Simulation summary

reaction Mo(N(CH3)2)4* → Mo(CH3NCH2)(N(CH3)2)3* + H* on Si-terminated hexagonal MoSi2(10-11) by RPBE//rev-vdW-DF2 (remark: the barrier may be too low, as DFT didn't follow the whole path) => apparent activation energy relative to the gas-phase reactant 1.05 eV
O vacancy near the SiO2/polar-GaN interfaces, 0.7 Å into the amorphous SiO2 from interface 1, the Ga face, (0001), of GaN against SiO2, total charge +2, reaction: H in the O vacancy + H on a nearby anion → the vacancy + H2 by HISS + transition-state theory with a kT/h prefactor (remark: one path at one site in one model; the reactants have a lower arrangement; not checked against measurements) => base-10 logarithm of the zero-point-corrected forward rate in s⁻¹ at 125 °C -7.8, base-10 logarithm of the zero-point-corrected forward rate in s⁻¹ at 400 °C 0.9